Within GGA-PBEsol, a (10-10) slab of hexagonal gadolinium palladium antimonide GdPdSb in P6_3mc, #186 (film thickness 7.9 Å) is found to have a surface energy γ of 1.36 J/m^2. A (101) slab of tetragonal CrPt intermetallic in P4/mmm, #123 (film thickness 6.5 Å) was studied in GGA-PBEsol (remark: not the ground state; doubtful), where its surface energy γ equals 2.20 J/m^2. Within GGA-PBEsol, the (110) surface of RbIn4I5 in I4/m (7.7 Å film) is found to have a surface energy γ of 0.12 J/m^2. A (001) slab of tetragonal Ca4Ir intermetallic in I4_1/amd, #141 (film thickness 6.1 Å) was studied in vdW-DF3-opt2 (remark: doubtful: it includes the strain energy of another functional's geometry), where its surface energy γ equals 0.56 J/m^2. Within PET-OMAD-S (machine-learned potential), a (001) slab of cubic tin(IV) oxide (SnO2) in Fd-3m, #227 (film thickness 8.9 Å) is found to have a surface energy γ of 0.93 J/m^2. Within TM, a (110) slab of orthorhombic Au8Ag3In2 intermetallic in Cmmm, #65 (film thickness 21.0 Å) (remark: doubtful: it includes the strain energy of another functional's geometry) is found to have a surface energy γ of 1.02 J/m^2. A (11-20) slab of trigonal InAl3N2As2 in P3m1, #156 (film thickness 9.1 Å) was studied in LDA (remark: doubtful: it includes the strain energy of another functional's geometry), where its surface energy γ equals 0.45 J/m^2. A (11-20) slab of epsilon-diindium trisulfide (film thickness 13.1 Å) was studied in r²SCAN, where its surface energy γ equals 0.58 J/m^2. Within rev-vdW-DF2, the (101) surface of RhSn2 in I4/mcm (4.2 Å film) (remark: doubtful: it includes the strain energy of another functional's geometry) is found to have a surface energy γ of 1.04 J/m^2. A (11-20) slab of rhombohedral cesium rhodium selenide CsRhSe2 in R3m, #160 (film thickness 3.9 Å) was studied in HSE06 (remark: doubtful: it includes the strain energy of another functional's geometry), where its surface energy γ equals 0.40 J/m^2. Within HSE06, a (10-10) slab of hexagonal YNi2In intermetallic in P6_3/mmc, #194 (film thickness 3.8 Å) (remark: doubtful: it includes the strain energy of another functional's geometry) is found to have a surface energy γ of 1.63 J/m^2. A (010) slab of monoclinic PdNi3 intermetallic in C2/m, #12 (film thickness 3.9 Å) was studied in r²SCAN, where its surface energy γ equals 2.14 J/m^2. A (11-20) slab of hexagonal calcium platinum phosphide CaPtP in P6_3/mmc, #194 (film thickness 4.0 Å) was studied in SevenNet-l3i5 (machine-learned potential), where its surface energy γ equals 0.89 J/m^2. Within SevenNet-l3i5 (machine-learned potential), a (110) slab of tetragonal Sc3ZnAl2 intermetallic in P4/mmm, #123 (film thickness 9.3 Å) is found to have a surface energy γ of 1.02 J/m^2. Within r²SCAN, a (010) slab of orthorhombic uranium cobalt germanide UCoGe in Pnma, #62 (film thickness 6.5 Å) (remark: doubtful: it includes the strain energy of another functional's geometry) is found to have a surface energy γ of 1.44 J/m^2. A (11-20) slab of NiAs-type titanium monosulphide (film thickness 4.8 Å) was studied in HSE06 (remark: doubtful: it includes the strain energy of another functional's geometry), where its surface energy γ equals 1.12 J/m^2.